Computed values

Compound & Symmetry & Functional & Result & measured \\
\hline
orthorhombic Ag2Cu4GaSn & Amm2, orthorhombic & r²SCAN & formation energy 0.05 eV/atom & - \\
trigonal Fe2Mn & P-3m1, trigonal & SevenNet-l3i5 (machine-learned potential) & bulk modulus B 185 GPa & - \\
trigonal ordered Hg0.5Zn0.5S0.75Se0.25 & P3m1, trigonal & LAK & computed largest spacing between adjacent energy levels near the Fermi level 0.334 eV; computed energy separation between the highest filled and lowest empty states 0.334 eV & - \\
spinel sodium tungstate & - & GGA-PBEsol & formation energy -2.17 eV/atom & formation enthalpy -1547 kJ/mol, or -2.291 eV/atom \\